Relaxed structures from a DFT study of Al(N(CH3)2)3 adsorbed on Al/Sc-terminated Al3Sc(111) precovered with 5.4 I per nm²

They can include metastable forms and reference structures, such as a clean host or a free molecule. Learned potentials proposed many of the starting structures, and made any amorphous part.

A slab (Al85C6H18I11N3Sc28), relaxed in rev-vdW-DF2 with the first 56 atoms held:
151
Lattice="15.3199 0 0 -7.66 13.2674 0 0 0 27.5" pbc="T T F"
Sc 0 0 6
Al 7.66 0 6
Al 2.736 0.948 6
Al 10.396 0.948 6
Sc 5.471 1.895 6
Al 13.131 1.895 6
Al 0.547 2.843 6
Al 8.207 2.843 6
Al 3.283 3.791 6
Sc 10.943 3.791 6
Al -1.641 4.738 6
Al 6.019 4.738 6
Sc 1.094 5.686 6
Al 8.754 5.686 6
Al -3.83 6.634 6
Al 3.83 6.634 6
Al -1.094 7.581 6
Sc 6.566 7.581 6
Al 1.641 8.529 6
Al 9.301 8.529 6
Sc -3.283 9.477 6
Al 4.377 9.477 6
Al -0.547 10.424 6
Al 7.113 10.424 6
Al -5.471 11.372 6
Sc 2.189 11.372 6
Al -2.736 12.32 6
Al 4.924 12.32 6
Al 6.019 0.316 8.364
Al 13.678 0.316 8.364
Al 1.094 1.264 8.364
Sc 8.754 1.264 8.364
Al 3.83 2.211 8.364
Al 11.49 2.211 8.364
Sc -1.094 3.159 8.364
Al 6.566 3.159 8.364
Al 1.641 4.107 8.364
Al 9.301 4.107 8.364
Sc 4.377 5.054 8.364
Al 12.037 5.054 8.364
Al -0.547 6.002 8.364
Al 7.113 6.002 8.364
Al 2.189 6.95 8.364
Sc 9.848 6.95 8.364
Al -2.736 7.897 8.364
Al 4.924 7.897 8.364
Sc 0 8.845 8.364
Al 7.66 8.845 8.364
Al -4.924 9.793 8.364
Al 2.736 9.793 8.364
Al -2.189 10.74 8.364
Sc 5.471 10.74 8.364
Al 0.547 11.688 8.364
Al 8.207 11.688 8.364
Sc -4.377 12.636 8.364
Al 3.283 12.636 8.364
Al 4.378 0.652 10.731
Al 9.854 2.542 10.698
Al 4.926 3.476 10.75
Al 12.575 3.482 10.682
Al 0 4.425 10.704
Al 2.744 5.384 10.726
Al 10.416 5.401 10.709
Al 0.541 7.287 10.713
Al -1.662 9.164 10.698
Sc 8.754 10.128 10.725
Al -3.834 11.085 10.741
Al 3.824 11.078 10.72
Al 6.582 12.022 10.724
Al 1.647 12.946 10.734
Al -6.02 12.962 10.729
Sc 12.036 0.639 10.803
Al -0.546 1.602 10.819
Al 7.126 1.581 10.827
Sc 2.201 2.529 10.798
Sc 7.673 4.437 10.782
Sc -2.174 6.316 10.781
Al 5.469 6.31 10.784
Al 8.225 7.286 10.795
Al -4.397 8.204 10.77
Sc 3.299 8.226 10.782
Al 6.03 9.14 10.768
Al 1.101 10.104 10.805
Sc -1.107 12.002 10.822
Sc 1.045 5.695 13.024
Al 7.724 0.002 13.145
Al 2.75 0.848 13.083
Al 10.334 1.019 13.136
Al 13.114 1.965 13.146
Al 8.275 2.845 13.117
Al 0.542 2.914 13.138
Sc 10.955 3.821 13.083
Al -1.656 4.655 13.089
Al 5.936 4.724 13.093
Al 8.885 5.75 13.136
Al 1.628 8.458 13.149
Al 9.338 8.541 13.149
Sc -3.273 9.499 13.098
Al 4.441 9.566 13.091
Al -0.521 10.332 13.122
Al 7.091 10.401 13.087
Al -5.446 11.365 13.097
Al 4.988 12.254 13.096
Al -2.836 12.376 13.146
Sc 5.452 1.911 13.226
Al 3.237 3.889 13.233
Al 3.748 6.547 13.156
Al -3.841 6.686 13.208
Al -1.11 7.67 13.152
Sc 2.209 11.379 13.175
Sc -7.644 13.251 13.183
Sc 6.575 7.564 13.255
I -0.5 1.768 15.524
I 7.36 5.663 15.48
I -0.508 5.984 15.492
I 8.286 11.389 15.541
I 3.515 12.866 15.506
I 7.183 1.201 15.584
I 3.648 2.591 15.625
I 4.962 8.533 15.584
I 1.212 9.831 15.557
I -2.721 10.935 15.591
I 11.014 3.699 15.922
H -3.872 7.634 15.853
H 9.815 7.141 16.389
C 10.745 7.621 16.73
H -4.798 8.687 16.95
H -2.051 7.727 17.665
N 11.301 6.936 17.862
H 7.307 3.885 18.099
H -1.803 4.768 18.191
H 8.859 3.062 18.406
Al 10.698 5.311 18.393
C -2.862 7.611 18.415
H 7.156 6.344 18.49
H 13.366 3.033 18.565
C 8.215 3.891 18.74
N 8.915 5.156 18.666
H -3.123 8.632 18.761
C -2.117 4.056 18.969
H 8.633 7.22 18.986
C 8.088 6.27 19.089
N 11.823 4.277 19.349
H -2.459 7.053 19.272
H 7.873 3.664 19.772
H -1.434 4.175 19.835
H 11.44 2.29 20.023
H 7.774 6.17 20.149
C 11.379 3.345 20.367
H 10.338 3.55 20.655
H 12.003 3.422 21.279

A slab (Al85C6H18I11N3Sc28), relaxed in rev-vdW-DF2 with the first 56 atoms held:
151
Lattice="15.3199 0 0 -7.66 13.2674 0 0 0 27.5" pbc="T T F"
Sc 0 0 6
Al 7.66 0 6
Al 2.736 0.948 6
Al 10.396 0.948 6
Sc 5.471 1.895 6
Al 13.131 1.895 6
Al 0.547 2.843 6
Al 8.207 2.843 6
Al 3.283 3.791 6
Sc 10.943 3.791 6
Al -1.641 4.738 6
Al 6.019 4.738 6
Sc 1.094 5.686 6
Al 8.754 5.686 6
Al -3.83 6.634 6
Al 3.83 6.634 6
Al -1.094 7.581 6
Sc 6.566 7.581 6
Al 1.641 8.529 6
Al 9.301 8.529 6
Sc -3.283 9.477 6
Al 4.377 9.477 6
Al -0.547 10.424 6
Al 7.113 10.424 6
Al -5.471 11.372 6
Sc 2.189 11.372 6
Al -2.736 12.32 6
Al 4.924 12.32 6
Al 6.019 0.316 8.364
Al 13.678 0.316 8.364
Al 1.094 1.264 8.364
Sc 8.754 1.264 8.364
Al 3.83 2.211 8.364
Al 11.49 2.211 8.364
Sc -1.094 3.159 8.364
Al 6.566 3.159 8.364
Al 1.641 4.107 8.364
Al 9.301 4.107 8.364
Sc 4.377 5.054 8.364
Al 12.037 5.054 8.364
Al -0.547 6.002 8.364
Al 7.113 6.002 8.364
Al 2.189 6.95 8.364
Sc 9.848 6.95 8.364
Al -2.736 7.897 8.364
Al 4.924 7.897 8.364
Sc 0 8.845 8.364
Al 7.66 8.845 8.364
Al -4.924 9.793 8.364
Al 2.736 9.793 8.364
Al -2.189 10.74 8.364
Sc 5.471 10.74 8.364
Al 0.547 11.688 8.364
Al 8.207 11.688 8.364
Sc -4.377 12.636 8.364
Al 3.283 12.636 8.364
Al 4.416 0.648 10.671
Al -0.572 1.584 10.702
Al 7.175 1.568 10.735
Al 9.842 2.512 10.73
Al 4.947 3.462 10.697
Al 12.597 3.461 10.732
Al 10.406 5.35 10.686
Al 0.546 7.212 10.737
Al -1.673 9.162 10.684
Al -3.822 11.043 10.715
Al 3.844 11.103 10.741
Al 6.524 12.03 10.718
Al 1.646 12.971 10.733
Sc 2.176 2.518 10.823
Al -0.031 4.389 10.768
Sc 7.669 4.422 10.778
Al 2.709 5.351 10.767
Sc -2.192 6.312 10.804
Al 5.484 6.334 10.817
Al 8.177 7.269 10.777
Al -4.396 8.199 10.807
Sc 3.298 8.227 10.753
Al 6.025 9.159 10.813
Al 1.092 10.072 10.76
Sc 8.729 10.127 10.766
Sc -1.08 11.999 10.79
Al -5.972 12.942 10.769
Sc 12.019 0.679 10.896
Al 1.629 8.419 13.04
Sc -7.658 13.264 13.025
Al 7.772 0.002 13.13
Al 2.853 0.933 13.077
Sc 5.541 1.882 13.094
Al 0.341 2.749 13.112
Al 8.304 2.8 13.096
Sc 10.962 3.742 13.079
Al 3.407 3.799 13.142
Al 5.989 4.69 13.113
Al 8.878 5.703 13.112
Al 3.802 6.552 13.082
Al 11.461 6.557 13.139
Al -1.039 7.676 13.063
Al 9.322 8.504 13.102
Al 4.4 9.573 13.081
Al -0.548 10.372 13.08
Al 7.026 10.513 13.144
Al -5.403 11.349 13.054
Sc 2.191 11.352 13.072
Al -2.786 12.374 13.079
Al -1.714 4.576 13.151
Sc 1.053 5.604 13.24
Sc -3.264 9.497 13.155
Al 4.925 12.273 13.229
Sc 6.584 7.592 13.376
Al 13.106 1.81 13.922
Al 10.25 0.959 13.965
I 1.411 9.776 15.436
I -5.883 13.068 15.422
I 2.149 4.07 15.545
I 7.45 5.585 15.517
I -0.695 6.425 15.52
I 4.395 7.621 15.527
I -4.211 8.002 15.522
I -2.225 11.17 15.514
I 7.57 9.529 15.628
I 5.334 1.945 15.843
H 6.767 13.029 15.911
N 10.105 0.962 16.029
N 13.175 1.507 15.977
H 8.74 2.626 15.977
H 7.98 1.017 16.086
I 11.104 4.371 16.091
H 5.043 12.684 16.085
H -0.093 2.074 16.182
H -1.249 3.433 16.226
H 3.167 12.222 16.304
H 1.4 12.412 16.31
C 13.5 0.111 16.384
C 8.83 1.628 16.425
C -1.084 2.392 16.538
C 2.346 12.874 16.628
Al 11.526 1.962 16.858
H 13.644 0.052 17.476
H 8.769 1.723 17.525
H -1.092 2.351 17.643
H 2.334 12.933 17.73
N 11.571 1.851 18.663
H 4.266 13.025 18.808
H 11.225 3.918 18.993
C 11.825 0.649 19.441
C 11.423 2.993 19.552
H 12.757 0.738 20.039
H 11.004 0.452 20.161
H 12.336 3.157 20.161
H 10.584 2.845 20.262

A slab (Al85C6H18I11N3Sc28), relaxed in rev-vdW-DF2 with the first 56 atoms held:
151
Lattice="15.3199 0 0 -7.66 13.2674 0 0 0 27.5" pbc="T T F"
Sc 0 0 6
Al 7.66 0 6
Al 2.736 0.948 6
Al 10.396 0.948 6
Sc 5.471 1.895 6
Al 13.131 1.895 6
Al 0.547 2.843 6
Al 8.207 2.843 6
Al 3.283 3.791 6
Sc 10.943 3.791 6
Al -1.641 4.738 6
Al 6.019 4.738 6
Sc 1.094 5.686 6
Al 8.754 5.686 6
Al -3.83 6.634 6
Al 3.83 6.634 6
Al -1.094 7.581 6
Sc 6.566 7.581 6
Al 1.641 8.529 6
Al 9.301 8.529 6
Sc -3.283 9.477 6
Al 4.377 9.477 6
Al -0.547 10.424 6
Al 7.113 10.424 6
Al -5.471 11.372 6
Sc 2.189 11.372 6
Al -2.736 12.32 6
Al 4.924 12.32 6
Al 6.019 0.316 8.364
Al 13.678 0.316 8.364
Al 1.094 1.264 8.364
Sc 8.754 1.264 8.364
Al 3.83 2.211 8.364
Al 11.49 2.211 8.364
Sc -1.094 3.159 8.364
Al 6.566 3.159 8.364
Al 1.641 4.107 8.364
Al 9.301 4.107 8.364
Sc 4.377 5.054 8.364
Al 12.037 5.054 8.364
Al -0.547 6.002 8.364
Al 7.113 6.002 8.364
Al 2.189 6.95 8.364
Sc 9.848 6.95 8.364
Al -2.736 7.897 8.364
Al 4.924 7.897 8.364
Sc 0 8.845 8.364
Al 7.66 8.845 8.364
Al -4.924 9.793 8.364
Al 2.736 9.793 8.364
Al -2.189 10.74 8.364
Sc 5.471 10.74 8.364
Al 0.547 11.688 8.364
Al 8.207 11.688 8.364
Sc -4.377 12.636 8.364
Al 3.283 12.636 8.364
Al 4.348 0.608 10.746
Al 9.851 2.547 10.696
Al 4.928 3.451 10.745
Al 0.002 4.383 10.701
Sc 7.679 4.433 10.718
Al 2.71 5.374 10.664
Al 10.402 5.351 10.682
Al 0.555 7.25 10.692
Al 6.031 9.169 10.716
Sc 12.013 0.64 10.758
Al -0.541 1.553 10.751
Al 7.078 1.566 10.769
Sc 2.192 2.513 10.761
Al 12.61 3.456 10.795
Sc -2.187 6.31 10.791
Al 5.472 6.312 10.781
Al 8.208 7.307 10.762
Sc 3.3 8.219 10.804
Al -4.347 8.263 10.777
Al -1.621 9.161 10.764
Al 1.138 10.118 10.758
Sc 8.739 10.125 10.786
Al -3.85 11.045 10.782
Al 3.87 11.064 10.758
Sc -1.111 11.998 10.774
Al 6.578 11.99 10.844
Al -6.013 12.927 10.778
Al 1.649 12.928 10.753
Al 6.004 4.709 13.018
Al 8.769 5.75 13.032
Al 11.358 6.631 13.037
Al -0.965 7.592 13.047
Al -2.844 12.315 13.046
Al 7.684 0.009 13.105
Al 2.675 0.819 13.087
Al 10.291 1.018 13.058
Al 13.178 1.88 13.127
Al 8.166 2.808 13.053
Al 0.473 2.85 13.081
Sc 10.888 3.802 13.12
Al 3.268 3.869 13.07
Al -1.598 4.708 13.096
Sc 1.068 5.664 13.086
Al 3.779 6.559 13.096
Al 1.606 8.492 13.127
Al 9.406 8.624 13.13
Al 4.519 9.57 13.091
Al -0.428 10.41 13.08
Al 4.987 12.317 13.102
Sc 5.401 1.898 13.222
Sc 6.563 7.598 13.182
Sc 2.249 11.397 13.232
Sc -3.163 9.46 13.287
Al 7.126 10.504 13.349
Sc -0.007 0.012 13.366
Al -5.265 11.378 13.937
I 12.642 3.628 15.48
I 8.934 4.161 15.462
I 4.971 6.604 15.528
I -3.201 7.398 15.508
I 8.254 8.021 15.526
I 2.526 9.502 15.513
I 6.786 0.86 15.567
I 3.812 2.981 15.56
I -1.309 10.464 15.606
I 2.763 13.2 15.566
N 15.124 0.177 15.69
H 2.861 0.303 15.753
H 1.431 1.551 15.849
I 0.734 5.803 15.825
Al 8.05 11.638 15.891
H 5.575 12.473 15.941
H 13.172 0.975 15.986
N -5.336 11.524 16.017
H -0.16 2.243 16.178
H 5.713 9.834 16.244
C 13.77 0.103 16.28
C 0.462 1.341 16.308
H -3.513 12.545 16.411
C -4.598 12.738 16.432
H -5.34 9.493 16.706
H -3.77 10.323 16.811
C -4.856 10.446 16.919
C 5.979 10.131 17.271
N 7.255 10.809 17.3
H 13.812 0.075 17.387
H 0.613 1.199 17.398
H -4.874 13.043 17.458
H 5.154 10.77 17.657
H 5.988 9.209 17.889
H -5.064 10.714 17.967
C 7.614 11.204 18.65
H -6.794 11.822 18.663
H 6.811 11.801 19.136
H 7.798 10.325 19.301

A slab (Al85C6H18I11N3Sc28), relaxed in rev-vdW-DF2 with the first 56 atoms held:
151
Lattice="15.3199 0 0 -7.66 13.2674 0 0 0 27.5" pbc="T T F"
Sc 0 0 6
Al 7.66 0 6
Al 2.736 0.948 6
Al 10.396 0.948 6
Sc 5.471 1.895 6
Al 13.131 1.895 6
Al 0.547 2.843 6
Al 8.207 2.843 6
Al 3.283 3.791 6
Sc 10.943 3.791 6
Al -1.641 4.738 6
Al 6.019 4.738 6
Sc 1.094 5.686 6
Al 8.754 5.686 6
Al -3.83 6.634 6
Al 3.83 6.634 6
Al -1.094 7.581 6
Sc 6.566 7.581 6
Al 1.641 8.529 6
Al 9.301 8.529 6
Sc -3.283 9.477 6
Al 4.377 9.477 6
Al -0.547 10.424 6
Al 7.113 10.424 6
Al -5.471 11.372 6
Sc 2.189 11.372 6
Al -2.736 12.32 6
Al 4.924 12.32 6
Al 6.019 0.316 8.364
Al 13.678 0.316 8.364
Al 1.094 1.264 8.364
Sc 8.754 1.264 8.364
Al 3.83 2.211 8.364
Al 11.49 2.211 8.364
Sc -1.094 3.159 8.364
Al 6.566 3.159 8.364
Al 1.641 4.107 8.364
Al 9.301 4.107 8.364
Sc 4.377 5.054 8.364
Al 12.037 5.054 8.364
Al -0.547 6.002 8.364
Al 7.113 6.002 8.364
Al 2.189 6.95 8.364
Sc 9.848 6.95 8.364
Al -2.736 7.897 8.364
Al 4.924 7.897 8.364
Sc 0 8.845 8.364
Al 7.66 8.845 8.364
Al -4.924 9.793 8.364
Al 2.736 9.793 8.364
Al -2.189 10.74 8.364
Sc 5.471 10.74 8.364
Al 0.547 11.688 8.364
Al 8.207 11.688 8.364
Sc -4.377 12.636 8.364
Al 3.283 12.636 8.364
Al 4.403 0.63 10.742
Al -0.539 1.591 10.721
Al 9.848 2.549 10.743
Sc -2.151 6.314 10.708
Al 5.491 6.303 10.679
Al 8.219 7.276 10.664
Al 6.019 9.201 10.746
Al 1.125 10.123 10.697
Al 3.864 11.063 10.715
Al 6.593 12.018 10.705
Al -5.976 12.931 10.722
Al 1.645 12.967 10.7
Sc 12.035 0.624 10.83
Al 7.121 1.58 10.795
Sc 2.187 2.492 10.79
Al 4.921 3.481 10.848
Al 12.555 3.462 10.781
Al 0.025 4.429 10.765
Sc 7.677 4.446 10.761
Al 2.714 5.362 10.767
Al 10.42 5.392 10.81
Al 0.568 7.275 10.751
Al -4.342 8.204 10.793
Sc 3.304 8.193 10.781
Al -1.63 9.18 10.794
Sc 8.756 10.086 10.794
Al -3.826 11.05 10.766
Sc -1.085 11.997 10.815
Sc 0.034 0.016 13.036
Al 10.268 0.983 13.046
Al -1.074 7.638 13.049
Sc 6.581 7.591 12.998
Al 2.793 0.854 13.124
Al 8.195 2.808 13.07
Al 0.485 2.909 13.133
Al -1.675 4.682 13.062
Al 6.019 4.809 13.137
Al 3.919 6.54 13.094
Al -3.8 6.646 13.106
Al 9.324 8.421 13.12
Al 1.625 8.622 13.137
Al 4.389 9.52 13.053
Sc 2.261 11.4 13.058
Al -2.84 12.353 13.073
Al 13.209 1.885 13.19
Al 3.207 3.826 13.174
Sc 1.061 5.726 13.226
Al 8.758 5.793 13.165
Al -0.403 10.411 13.206
Al 7.12 10.525 13.171
Al -5.483 11.409 13.151
Al 5.05 12.275 13.213
Al 0.087 13.245 13.192
Sc 5.476 1.897 13.299
Sc 10.905 3.786 13.301
Sc -3.241 9.498 13.28
I -0.905 5.742 15.505
I 2.54 7.106 15.472
I 6.148 8.895 15.512
I -5.224 9.75 15.541
I 1.027 1.014 15.56
I 12.153 2.413 15.641
I 4.295 3.376 15.644
I 9.094 4.654 15.625
I 3.327 11.931 15.632
I 6.836 0.601 15.66
I -1.458 9.921 15.66
H 0.882 3.769 17.416
H -3.284 7.921 17.67
H 2.47 9.4 17.703
H 2 5.066 17.902
H -2.712 6.268 17.995
H 0.73 9.642 17.984
C 1.204 4.402 18.269
H -1.409 3.704 18.44
C -2.838 7.263 18.445
C 1.659 9.285 18.452
H 3.589 7.396 18.684
N 0.096 5.164 18.818
Al 0.009 6.957 18.833
H -2.152 9.841 18.842
N -1.576 7.79 18.931
N 1.53 7.906 18.888
H 1.646 3.723 19.027
C -0.977 4.298 19.274
H -3.583 7.174 19.262
H 1.904 9.964 19.295
C 2.775 7.4 19.44
C -1.746 9.092 19.554
H -1.788 4.88 19.733
H 2.655 6.372 19.813
H -0.789 9.476 19.936
H -0.612 3.574 20.029
H 3.125 8.026 20.285
H -2.454 9.041 20.405

A slab (Al84I11Sc28), relaxed in rev-vdW-DF2 with the first 56 atoms held:
123
Lattice="15.3199 0 0 -7.66 13.2674 0 0 0 27.5" pbc="T T F"
Sc 0 0 6
Al 7.66 0 6
Al 2.736 0.948 6
Al 10.396 0.948 6
Sc 5.471 1.895 6
Al 13.131 1.895 6
Al 0.547 2.843 6
Al 8.207 2.843 6
Al 3.283 3.791 6
Sc 10.943 3.791 6
Al -1.641 4.738 6
Al 6.019 4.738 6
Sc 1.094 5.686 6
Al 8.754 5.686 6
Al -3.83 6.634 6
Al 3.83 6.634 6
Al -1.094 7.581 6
Sc 6.566 7.581 6
Al 1.641 8.529 6
Al 9.301 8.529 6
Sc -3.283 9.477 6
Al 4.377 9.477 6
Al -0.547 10.424 6
Al 7.113 10.424 6
Al -5.471 11.372 6
Sc 2.189 11.372 6
Al -2.736 12.32 6
Al 4.924 12.32 6
Al 6.019 0.316 8.364
Al 13.678 0.316 8.364
Al 1.094 1.264 8.364
Sc 8.754 1.264 8.364
Al 3.83 2.211 8.364
Al 11.49 2.211 8.364
Sc -1.094 3.159 8.364
Al 6.566 3.159 8.364
Al 1.641 4.107 8.364
Al 9.301 4.107 8.364
Sc 4.377 5.054 8.364
Al 12.037 5.054 8.364
Al -0.547 6.002 8.364
Al 7.113 6.002 8.364
Al 2.189 6.95 8.364
Sc 9.848 6.95 8.364
Al -2.736 7.897 8.364
Al 4.924 7.897 8.364
Sc 0 8.845 8.364
Al 7.66 8.845 8.364
Al -4.924 9.793 8.364
Al 2.736 9.793 8.364
Al -2.189 10.74 8.364
Sc 5.471 10.74 8.364
Al 0.547 11.688 8.364
Al 8.207 11.688 8.364
Sc -4.377 12.636 8.364
Al 3.283 12.636 8.364
Al 4.377 0.649 10.668
Al -0.551 1.576 10.689
Al 9.859 2.537 10.684
Al 4.917 3.477 10.687
Al -0.004 4.44 10.748
Al 10.399 5.344 10.696
Al -1.646 9.188 10.729
Al 1.105 10.137 10.695
Al -3.829 11.029 10.748
Al 3.862 11.061 10.74
Al 6.559 12.018 10.698
Al 1.644 12.945 10.687
Sc 12.029 0.634 10.845
Al 7.188 1.567 10.767
Sc 2.169 2.522 10.842
Al 12.65 3.468 10.774
Sc 7.643 4.422 10.794
Al 2.727 5.364 10.751
Sc -2.199 6.342 10.782
Al 5.475 6.324 10.806
Al 0.551 7.298 10.814
Al 8.182 7.267 10.806
Al -4.379 8.221 10.793
Sc 3.283 8.212 10.765
Al 6.014 9.135 10.798
Sc 8.717 10.116 10.77
Sc -1.117 12.021 10.798
Al -5.955 12.938 10.774
Sc 0.033 0.009 13.018
Al 10.218 0.985 13.025
Sc 5.492 1.881 12.988
Al 8.28 2.866 13.13
Sc 10.97 3.743 13.072
Al -1.601 4.721 13.084
Al 5.929 4.687 13.144
Al 3.827 6.557 13.092
Al -1.037 7.669 13.084
Al 9.356 8.504 13.112
Al 1.657 8.628 13.142
Al 4.388 9.539 13.101
Al 7.029 10.506 13.145
Al -5.41 11.309 13.1
Sc 2.224 11.411 13.055
Al -2.847 12.371 13.108
Al 2.846 0.948 13.18
Al 0.415 2.842 13.151
Al 3.385 3.773 13.229
Sc 1.097 5.681 13.204
Al 8.872 5.674 13.155
Al 11.437 6.556 13.189
Sc -3.251 9.444 13.236
Al -0.441 10.404 13.155
Al 0.052 13.198 13.151
Al 13.232 1.842 13.264
Al 5.037 12.318 13.277
Sc 6.593 7.573 13.364
I 6.94 1.529 15.469
I 0.491 7.444 15.54
I 4.444 7.963 15.525
I 7.967 9.278 15.535
I -2.103 11.031 15.516
I -6.161 13.125 15.506
I 11.956 2.835 15.614
I 1.844 3.903 15.574
I 7.346 5.531 15.551
I 3.384 12.122 15.612
I -3.56 7.529 15.672
